Simulation summary

r2SCAN+rVV10 gives a single Mo adatom on Ta(110) with Mg in a quarter of its top layer (remark: the adatom is metastable, as it's lower once it enters or rearranges the surface; the added element's arrangement is assumed) a d_min(adatom–Ta) at the lowest-energy adsorption site of 2.50 Å, an adatom z coordinate at its ground-state site, with the clean surface's topmost atom at z = 0 of 1.14 Å, a Bader charge at the most stable site of -0.78 e and an absolute Hirshfeld spin moment of the adatom at its most stable site of 0.00 μB.